According to PBE0-D3(BJ)//ωB97X-D3(BJ), the gas-phase ion-pair formation e⁻ + Ir(MeCp)(CO) → Ir(CO)⁺ + MeCp⁻ + e⁻ (remark: not checked against measurements; a ground state's spin is unsure) has a 0 K thermochemical threshold energy of 10.22 eV.
At the ωB97M-V/C-PCM//B3LYP-D4 level, water-induced Ge–Si bond scission in aqueous Ge(GeH3)2(OH)-SiH3 (a molecular model of SiGe) (in neat water with 3 additional explicit waters, direct route without adduct formation) (remark: this method missed its lab check) shows a ΔG of the reactant complex vs. separated reactants (25 °C) of 19.9 kJ/mol, a free-energy barrier from the separated reactants for Ge–O bond formation and Ge–Si bond cleavage with hydrogen transfer at 25 °C of 174.5 kJ/mol and a ΔGPC relative to isolated reactants (T = 25 °C) of 9.4 kJ/mol.
According to binary-encounter-Bethe (BEB) theory on Hartree-Fock orbitals with an ωB97M-V threshold, gaseous Si(OH)3(OEt) (name: ethoxytrihydroxysilane) (remark: not checked against measurements) has a total electron ionization cross section at 12 eV of 0.111 Å², a total electron ionization cross section at 15 eV of 0.676 Å², a total electron ionization cross section at 20 eV of 3.15 Å², a total electron ionization cross section at 30 eV of 7.71 Å², a total electron ionization cross section at 50 eV of 12.2 Å² and a total electron ionization cross section at 70 eV of 13.6 Å².
According to r2SCAN, one excess H2O in molecular or dissociated (2 OH) form in a-InGaZnO (In/Ga/Zn = 3/1/1) (Fermi level at the conduction band minimum, against water vapour) (remark: a learned potential made the glass; not checked against measurements, and a related check on crystals missed; without dispersion) has a standard deviation over sites beside voids of the formation energy (charge 0, as two hydroxyls) of 0.25 eV and a standard deviation over sites beside voids of the formation energy (charge 0, as a whole molecule) of 0.27 eV.
At the r2SCAN level, a free-standing 0.6 nm diameter [111] nanowire of Mo [Im-3m] (5 atoms per repeat, 300 K, current along the wire) (remark: not checked against measurements; another spin state competes) shows a ballistic Landauer conductance at μ − EF = -0.2 eV of 6.15 G₀, a ballistic Landauer conductance at μ − EF = -0.1 eV of 5.85 G₀, a ballistic Landauer conductance at μ − EF = +0.1 eV of 6.00 G₀ and a ballistic Landauer conductance at μ − EF = +0.2 eV of 6.01 G₀.
At the ωB97M-V//ωB97X-D3(BJ) level, the gas-phase dissociative electron attachment e⁻ + TaCpCl4 → TaCpCl3 + Cl⁻ (remark: not checked against measurements) shows a 0 K thermochemical threshold energy of -0.32 eV.
At the CCSD(T)//ωB97X-D3(BJ) level, gaseous MoF4(OH) (name: tetrafluoro(hydroxo)molybdenum) (remark: not checked against measurements) shows an electron affinity at the fixed neutral geometry of 2.32 eV, an AEA of 3.00 eV and a vertical detachment energy of the anion of 3.56 eV.
At the HISS level, F_O in amorphous In-Ga oxide (In:Ga = 1:1) (O site with d(O–Ga) = 1.83 Å and d(O–In) = 2.09, 2.10 Å in the defect-free cell, εF at CBM, μ = ½E(F2) and ½E(O2)) (remark: a learned potential made the glass; not checked against measurements; one site in one model) shows a formation energy of the defect in the +1 charge state of -0.15 eV.